ZnAu2Al [P63/mmc, No. 194] (on the lattice of MgAu2Al) was studied in DFT (r2SCAN), where its D(E) averaged from about 0.2 eV below to about 0.2 eV above EF equals 0.191 states/eV per atom.

Cd2HgZnTe4 [Pm, No. 6] was studied in hybrid DFT (HSE06), where its E_f equals -0.5 eV/atom.

Within r2SCAN-L, Mo3Rh5 [Amm2] is found to have an E_f of -0.2 eV/atom.

Cd3HgZn2Se6 [Cm, No. 8] was studied in DFT (PBEsol) (remark: doubtful: the gap is so narrow that the bands may be inverted), where its CBM effective mass equals 0.03 m₀.

Within vdW-DF-cx, SrO4Cl2 [Ccce] (remark: doubtful: it relaxed to a cell whose proportions differ from the given one's by over 8%) is found to have a lowest ω_opt(Γ) (< 0 if imaginary) of 84.50 cm^-1.

Within PET-MAD-S 1.6 (machine-learned potential), RbKPtC2 [P3m1, No. 156] (remark: without LO-TO splitting) is found to have a highest Γ-point phonon frequency of 1782 cm^-1.

TiGaN2 [R3m, No. 160] was studied in DFT (PBEsol), where its lowest ω_opt(Γ) (< 0 if imaginary) equals 89.73 cm^-1.

MnCoNiCd [F-43m, No. 216] was studied in PET-OMat-S (machine-learned potential), where its atomic volume equals 14 Å³/atom.

Within rMS-RPBEl, Hf2InAlC [P4/mmm, No. 123] is found to have a D(E) averaged from about 0.2 eV below to about 0.2 eV above EF of 0.566 states/eV per atom.

germanium disulfide [P3121, No. 152] (+1.5% biaxial strain in the (0001) plane, other dimensions held) was studied in CHGNet 0.3.0 (machine-learned potential), where its lowest ω_opt(Γ) (< 0 if imaginary) equals 46.03 cm^-1.

ScAg5 [F-43m, No. 216] was studied in hybrid DFT (HSE06), where its atomic volume equals 19 Å³/atom.

MgB [R-3m, No. 166] was studied in DFT (r2SCAN), where its elastic stiffness c13 equals 13.96 GPa, its elastic stiffness c33 equals 184.0 GPa, its elastic stiffness c44 equals 24.81 GPa and its Poisson's ratio (Hill) equals 0.223.

Within rSCAN, SrPb2Te3 [P-3m1, No. 164] is found to have an E_f of -1.0 eV/atom.

BaPbCl4 [P4/mmm, No. 123] was studied in DD-RSH-CAM+SOC, where its calculated band gap equals 5.0 eV.

VAu3 [I4/mmm, No. 139] was studied in hybrid DFT (HSE06) (remark: not the ground state), where its lowest ω_opt(Γ) (< 0 if imaginary) equals 37.35 cm^-1.

Cd2SeTe [P3m1, No. 156] was studied in PET-OMAD-S (machine-learned potential) (remark: without LO-TO splitting), where its highest Γ-point phonon frequency equals 173 cm^-1.